TiSi2 deposition by thermal ALD on (111)-oriented, silicon-terminated C54 TiSi2 exposed to Ti(C6H6)2 and then Si2H6 in each cycle, doses: 10 Pa for 2 s then 100 Pa for 10 s, with 5 s purges by a mean-field microkinetic model on r2SCAN+rVV10//rev-vdW-DF2 (worse than guessing on published processes) (remark: this model missed its lab check; the model has no sink for the precursor's carbon, so any that stays limits growth; saturation is unsure, as dense layers rebuild the surface; no growth of TiSi2, with solid SiC favoured; that may be false, as this functional puts deposition too far uphill) → net Si GPC at 300 °C 0.00 atoms/nm², net Ti GPC at 300 °C 0.00 atoms/nm², net Si GPC at 400 °C 0.00 atoms/nm², net Ti GPC at 400 °C 0.00 atoms/nm²
thermal ALD of WSi2 on Si-terminated tetragonal WSi2(112) from WO2Cl2, then SiH3Cl, doses: 10 Pa for 2 s then 100 Pa for 10 s, with 5 s purges by a mean-field microkinetic model on r2SCAN+rVV10//rev-vdW-DF2 (worse than guessing on published processes) (remark: this model missed its lab check; some by-products' volatility is assumed; saturation is unsure, as dense layers rebuild the surface; no growth of WSi2, with solid SiO2 favoured; that may be false, as this functional puts deposition too far uphill) → net Si GPC at 300 °C 0.00 atoms/nm², net W GPC at 300 °C 0.00 atoms/nm², net Si GPC at 400 °C 0.00 atoms/nm², net W GPC at 400 °C 0.00 atoms/nm²
thermal ALD process for TaSi2 with TaCl5 as the first precursor and Si3H8 as the second reactant on Si-terminated TaSi2(10-12), doses: 10 Pa for 2 s then 100 Pa for 10 s, with 5 s purges by a mean-field microkinetic model on optB88-vdW//rev-vdW-DF2 (worse than guessing on published processes) (remark: this model missed its lab check; some by-products' volatility is assumed; saturation is unsure, as dense layers rebuild the surface; no growth of TaSi2; that may be false, as this functional puts deposition too far uphill) → net Si GPC at 100 °C 0.00 atoms/nm², net Ta GPC at 100 °C 0.00 atoms/nm², net Si GPC at 200 °C 0.00 atoms/nm², net Ta GPC at 200 °C 0.00 atoms/nm²